Simulation summary

1. a-InZnO (In:Zn = 1:3), O atom (bonded to 4 Zn; 1.93 Å from the defect) at interstitial H (charge +1; as a hydroxyl; nearest metals Zn at 2.5 Å, Zn at 2.5 Å, Zn at 2.6 Å, Zn at 2.6 Å and Zn at 2.6 Å): r²SCAN (remark: not checked against measurements; a learned potential made the glass; includes a lasting rearrangement of the glass; without the cell's charged background, about 0.2 eV higher per unit of positive charge; with the core hole its sign may differ) O 1s XPS binding energy shift (initial-state approximation) referenced to the mean of all O sites in the defect-free film -0.10 eV, O 1s BE shift (initial state only, same atom, defective minus pristine) 0.20 eV
2. gas-phase reaction Bi(NEtMe)3 + H2O → Bi(NEtMe)2(OH) + HNEtMe: CCSD(T)//PBE0-D3(BJ) (remark: not checked against measurements) reaction enthalpy at 298 K -18.3 kJ/mol
3. nitrogen incorporated in place of oxygen in an amorphous oxide of In, Ga and Zn in the atomic ratio 2:1:2, on O site, pre-defect bond distances 1.96 Å to Zn and 2.10/2.18/2.33 Å to In: DD-PBE0 (remark: a learned potential made the glass; not checked against measurements, and a related check on crystals missed; a single hole may be bound too weakly; one site in one model; may include the glass's own relaxation; includes a lasting rearrangement of the glass) (1+/0) CTL below the CBM 0.47 eV, (1+/0) CTL above the VBM 2.77 eV
4. interstitial fluorine in amorphous InGaZnO4 quenched at 3 K/ps, charge state -1, fluoride ion, bond lengths F–Ga 2.08 Å, F–Zn 2.15 and 2.17 Å: r²SCAN (remark: a learned potential made the glass) highest defect-mode frequency in the harmonic, fixed-host approximation 361 cm^-1, net atomic charge of that F from Bader analysis -0.81 e
5. amorphous oxide with a metal composition of In:Ga:Zn = 4:1:1, O atom (bonded to 4 In at 2.16 to 2.28 Å), defect-free quenched configuration #2: HSE06 on r2SCAN geometries (remark: such values missed their lab check; a learned potential made the glass) C_Q(¹⁷O) 2.81 MHz
6. Al2Pt [Fm-3m], bound Cl–vacancy pair, with the vacancy on the Al site,, Cl coordinated by 4 Pt and 6 Al: r²SCAN Cl LVM energy (lowest of 3 modes, fixed host) 17 meV, ħω_2 of Cl in the frozen host (ω_1 ≤ ω_2 ≤ ω_3) 17 meV, highest Cl vibrational frequency ħω in the rigid-lattice approximation 17 meV
7. bare Ru(0001) slab, reaction Ru(EtCp)(dmpd) → C14H19Ru* + H* (by C-H scission; Ru(EtCp)(dmpd) = (2,4-dimethylpentadienyl)(ethylcyclopentadienyl)ruthenium) at a full inhibitor layer of trimethoxy(propyl)silane (bound by Si(nPr)(OMe)3 → SiC6H15O3* + ½ H2; 1.9 per nm²), less one molecule per cell,, lateral cell area 1.57 nm², under 10 Pa of gas: transition-state theory on optB88-vdW//r2SCAN+rVV10 (remark: not checked against measurements; assumes that the H is carried off; with estimated vibrations) log10 of the site-normalised net rate (s⁻¹) at 150 °C, parallel reactions not considered 4.2, log10 of the site-normalised net rate (s⁻¹) at 250 °C, parallel reactions not considered 4.1, log10 of the site-normalised net rate (s⁻¹) at 350 °C, parallel reactions not considered 4.1
8. extra In atom in ordinary-density amorphous SiO2 built by bond switching, charge state +1, E_F at midgap, averaged over the lowest-energy site of each cell: HSE06 on r2SCAN geometries (remark: not checked against measurements; the glass is a bond-switching model) E_sol vs. isolated In atom -2.10 eV
9. amorphous In-Ga-Zn oxide (In:Ga:Zn = 1:1:2), O atom (bonded to 1 In, 1 Ga and 1 Zn; 3.50 Å from the defect) at an O vacancy (charge +2; the missing O was bonded to 2 In and 2 Zn; nearest metals Zn at 2.1 Å, In at 2.1 Å, In at 2.5 Å, Zn at 2.7 Å and Zn at 3.3 Å): HSE06 on r2SCAN geometries (remark: such values missed their lab check; a learned potential made the glass) C_Q(¹⁷O) 5.13 MHz
10. Sc-doped wurtzite GaN with Sc on 45.8% of cation sites, zero stress, one Ga26Sc22N48 special quasirandom structure (SQS), single-domain: DFT-LDA (remark: the same calculation in r2SCAN+rVV10 missed its lab check) piezoelectric tensor component d33 31.7 pm/V, piezoelectric tensor component d31 -11.5 pm/V, piezoelectric tensor component d15 -3.2 pm/V, effective piezoelectric coefficient d33,f of a clamped film along c 13.84 pm/V
11. gaseous SiMe2(OEt)2, name: diethoxydimethylsilane: ωB97X-D3(BJ) net atomic charge of silicon in the Hirshfeld scheme 0.47 e, Hirshfeld charge per methyl ligand -0.08 e, Hirshfeld charge on each ethoxo ligand -0.15 e
12. gas-phase reaction e + RuH(CO)3 → CO⁺ + RuH(CO)2 + 2e: ωB97M-V//ωB97X-D3(BJ) (remark: not checked against measurements) thermochemical onset at 0 K 15.72 eV
13. Ti(N(CH3)2)Cp adsorbed on Si/Ti-terminated C54-TiSi2(131) (axes a < b < c): r2SCAN+rVV10//rev-vdW-DF2 (remark: the same calculation in rev-vdW-DF2 missed its lab check) energy of formation from Ti(s), CH4(g), NH3(g) and H2(g) 3.92 eV
14. amorphous In-Ga-Zn oxide (In:Ga:Zn = 1:3:2), In atom (bonded to 5 O; 3.41 Å from the defect) at interstitial H (charge +1; as a hydroxyl; nearest metals Ga at 2.5 Å, Zn at 2.6 Å, Zn at 2.6 Å, Zn at 2.7 Å and Zn at 2.7 Å): r²SCAN (remark: not checked against measurements; a learned potential made the glass; without the cell's charged background, about 0.2 eV higher per unit of positive charge; with the core hole its sign may differ) In 1s XPS binding energy shift (initial-state approximation) referenced to the mean of all In sites in the defect-free film 0.39 eV, In 1s BE shift (initial state only, same atom, defective minus pristine) 0.05 eV
15. scission of surface-bound CCHCHCC into surface-bound CHCHCC and a carbon adatom on the Al/Co termination of CoAl(110): optB88-vdW//rev-vdW-DF2 (remark: not checked against measurements) ΔE_rxn (species adsorbed separately) 0.72 eV
16. TiAs [P63/mmc], at the r2SCAN equilibrium geometry: r2SCAN + spin-orbit coupling ballistic conductance per unit area across the (0001) plane 0.249 ×10¹⁵ S/m², ballistic conductance per unit area across the (10-10) plane 0.330 ×10¹⁵ S/m², ballistic conductance per unit area across the (11-20) plane 0.339 ×10¹⁵ S/m², ballistic conductance per unit area across the (10-11) plane 0.327 ×10¹⁵ S/m²
17. a parallel bilayer of WSe2 in AbA BcB stacking, at -2% biaxial strain, sites lettered from the bottom, anions in capitals: rev-vdW-DF2 (remark: not checked against measurements; sensitive to the choice of valence shells) spacing of the atomic planes bounding the van der Waals gap 3.219 Å
18. amorphous oxide with a metal composition of In:Ga:Zn = 5:1:3, O atom (bonded to 2 In and 2 Zn; to 3 In and 1 Zn without the defect; 1.59 Å from the defect) at an O vacancy holding one H (charge +1; as H on metal; the missing O was bonded to 3 In and 1 Zn; nearest metals Zn at 1.6 Å, In at 2.1 Å, In at 2.6 Å, Zn at 3.0 Å and In at 3.0 Å): HSE06 on r2SCAN geometries (remark: such values missed their lab check; a learned potential made the glass) C_Q(¹⁷O) 4.40 MHz
19. C14 Be2Re, at the r2SCAN equilibrium geometry: r2SCAN + spin-orbit coupling + Boltzmann transport with a constant relaxation time (remark: the same calculation in r2SCAN missed its lab check on Hall coefficients for a constant mean free path) ordinary Hall coefficient R_0 at 295 K in a weak field parallel to a (negative for electron-like carriers) 0.717 ×10⁻¹⁰ m³/C, ordinary Hall resistivity per unit field ρ_H/B at 295 K for weak B along c (negative for electron-like conduction) -2.33 ×10⁻¹⁰ m³/C, direction-averaged ordinary low-field Hall coefficient R_H at 295 K (negative for electrons) -0.298 ×10⁻¹⁰ m³/C
20. Mo [Im-3m], niobium replacing molybdenum at the pure edge (1/2)⟨111⟩ dislocation, b = 1/2⟨111⟩, line direction ⟨112⟩, slip plane (110), defect spacing of 7.7 Å along the line: GGA-PBEsol distance between Nb and its closest neighboring atom in the bulk 2.73 Å, Löwdin charge of Nb in the bulk 0.05 e
21. the gas-phase protolysis TiBr4 + (CH3)3CNH2 → Ti((CH3)3CNH)Br3 + HBr: ωB97X-D3(BJ) ΔS‡ (298 K, 1 bar, singlet path, vs. separated reactants) -163.6 J/(mol K), ZPE contribution to ΔH‡ relative to the separated reactants on the singlet surface -13.2 kJ/mol
22. low-cristobalite SiO2(101) with 4.9 single silanol groups per square nanometre, reaction W(CO)6 → W(CO)5* + CO (neutral ligand's displacement), 1.63 nm² supercell: HSE06-D3(BJ)//r2SCAN+rVV10 (remark: not checked against measurements) forward reaction barrier from the adsorbed state 1.54 eV, apparent activation energy (TS relative to the separated reactants) 0.91 eV, E_b,rev referenced to the adsorbed products 0.77 eV, max(E_j − E_i) over all states i and later states j of the reaction path, including the desorbed state 1.54 eV
23. an isolated pair of neutral Rb and Ru atoms, lowest electronic state found, relative to the separate atoms: scalar-relativistic LDA (remark: not checked against measurements) pair interaction energy at an interatomic distance of 0.7 Å 789.1 eV, pair interaction energy at an interatomic distance of 0.8 Å 488.1 eV, pair interaction energy at an interatomic distance of 0.9 Å 302.0 eV, pair interaction energy at an interatomic distance of 1 Å 186.5 eV, pair interaction energy at an interatomic distance of 1.1 Å 116.2 eV, pair interaction energy at an interatomic distance of 1.2 Å 72.76 eV
24. amorphous oxide with a metal composition of In:Ga:Zn = 4:2:3, O atom (bonded to 2 In and 2 Zn; 2.46 Å from the defect) at an O vacancy holding one H (charge -1; as H on metal; the missing O was bonded to 2 In and 1 Zn; nearest metals In at 1.7 Å, In at 2.1 Å, Zn at 2.1 Å, In at 3.4 Å and In at 3.5 Å): r²SCAN (remark: not checked against measurements; a learned potential made the glass; metals trap two of the electrons, and in HSE06 such forms are almost never as stable as charge +1; without the cell's charged background, about 0.2 eV higher per unit of positive charge; with the core hole its sign may differ) O 1s XPS binding energy shift (initial-state approximation) referenced to the mean of all O sites in the defect-free film 0.31 eV, O 1s BE shift (initial state only, same atom, defective minus pristine) 0.24 eV
25. a-InGaO (In:Ga = 1:5), O atom (neighbours Ga at 1.84 Å (which has 4 O), Ga at 1.86 Å (4 O), In at 2.13 Å (5 O); 5.37 Å from the defect) at an O vacancy holding one H (charge 0; as H on metal; the missing O was bonded to 3 Ga; nearest metals Ga at 1.7 Å, Ga at 1.8 Å, Ga at 2.2 Å, Ga at 3.4 Å and Ga at 3.5 Å): HSE06 on r2SCAN geometries (remark: not checked against measurements; a learned potential made the glass; it may ionize in a larger cell; this form is never the stable one in HSE06) isotropic hyperfine interaction constant of the ¹⁷O nucleus -130 MHz, ¹⁷O hyperfine tensor eigenvalue closest to zero -121 MHz, principal ¹⁷O HFCC (middle in magnitude) -121 MHz, principal ¹⁷O hyperfine coupling constant of largest magnitude -149 MHz
26. amorphous Si3N4 with 4.3 NH2 and 4.3 NH per nm², methoxo(methyl)bis(methylcyclopentadienyl)hafnium adsorbed on a full inhibitor layer of acetic acid (bound by AcOH + NH2* → C2H3O2* + NH3; 4.3 per nm²), less one molecule per cell,, 1.16 nm² cell, gas at 10 Pa: transition-state theory on rev-vdW-DF2//r2SCAN+rVV10 (remark: not checked against measurements; one patch of a glass that a learned potential made; the slab has a lower form; with estimated vibrations) log10 θ_eq of the intact molecule at 250 °C, neglecting reactions -6.6
27. In2O3 in the amorphous phase, O atom (bonded to 4 In; 3.58 Å from the defect) at interstitial H (charge -1; as a hydroxyl; nearest metals In at 2.6 Å, In at 2.7 Å, In at 2.7 Å, In at 2.8 Å and In at 2.9 Å): LAK on r2SCAN geometries (remark: such values missed their lab check; a learned potential made the glass; it may ionize in a larger cell; metals trap two of the electrons, and in HSE06 such forms are almost never as stable as charge +1) C_Q(¹⁷O) -2.38 MHz
28. molecular O2 trapped interstitially in an amorphous In/Ga/Zn oxide, In:Ga:Zn = 2:1:3, void-edge site that at charge 0 holds triplet O2 bound end-on to Zn, O–Zn = 2.15 Å, distal O not bonded to a metal, Fermi energy at the conduction band bottom, O2 gas as reference: HSE (remark: a learned potential made the glass; not checked against measurements, and a related check on crystals missed; without dispersion; one site in one model) formation energy at charge 0 1.50 eV, formation energy at charge -1 0.80 eV, formation energy at charge -2 0.82 eV
29. surface reaction cyclo[CCCHCHCH]* → CCHCHCHC* over the Al/Sc-terminated (111) plane of Al3Sc: rev-vdW-DF2 d_TS(C–C) of the breaking bond 2.28 Å, magnitude of the imaginary frequency at the transition state in the rigid-slab approximation 328 cm^-1, Q_ads^TS (Bader, net) -2.69 e, ZPE(TS) − ZPE(reactant state) -0.09 eV
30. Cl-covered Ag(100) at a coverage of 9.0 Cl atoms/nm², starting from the clean surface, 1.33 nm² supercell: r2SCAN+rVV10 (remark: a rebuilt layer, which a real surface needn't reach) mean Bader charge on the unmodified surface, lifted Ag bonded to 3 added Cl -0.02 e, final mean Bader charge on lifted surface Ag with 3 bonds to added Cl 0.56 e, bond length d_avg before modification (unbroken backbonds to Ag neighbors, lifted surface Ag coordinated to 3 added Cl) 2.883 Å, post-modification mean bond distance of intact back bonds to Ag for lifted surface Ag coordinated by 3 added Cl 2.849 Å
31. N_i in an a-Al2O3 stack between TaN(001) electrodes with 4.8 O/nm² in excess, 8.0×10¹³ defects/cm² in the electrode's outermost atomic layer at interface 1: HSE (remark: one site in one model; another form of the defect shifts it differently; only its sign was checked against measurements) change in n-type Schottky barrier height, ΔSBH_n (positive with rising EWF) 0.17 eV
32. Heusler AlScNi2, monocrystalline with (001) top facet, current flow in the plane of that facet and normal to [110], zero surface specularity: r2SCAN + a Boltzmann size-effect model (remark: not checked against measurements; its bulk resistivity comes from a calculation that missed its lab check) line resistivity at 295 K (5 nm CD, aspect ratio 1) 35.1 micro-ohm cm, line resistivity at 295 K (10 nm CD, aspect ratio 1) 23.7 micro-ohm cm, line resistivity at 295 K (20 nm CD, aspect ratio 1) 18.2 micro-ohm cm